Computed values

* SnCa2S4 (space group Cmmm): r2SCAN+rVV10 hole mass (along c) 0.36 m_e, hole mass (along a) 1.2 m_e, hole mass (along b) 2.3 m_e
* CsLaW2O8 (space group C2/c): r2SCAN hole mass (at 13° from c) 2.0 m_e, hole mass (at 13° from the normal to the bc plane) 3.8 m_e, hole mass (along b) 11 m_e